methylated a-SiO2 slab modeling SiOCH, bearing 2.8 Si-CH3 groups and 1.4 OH groups per nm², butylamine adsorbed, 1.45 nm² periodic slab model / r2SCAN+rVV10 (remark: one patch of a glass that a learned potential made; the slab may have a lower form) / shortest N–H distance between the molecule and the surface (N in the molecule, H in the surface): 1.64 angstrom / shortest H–O distance between the molecule and the surface (H in the molecule, O in the surface): 2.20 angstrom / net Bader charge of the adsorbed molecule: 0.09 e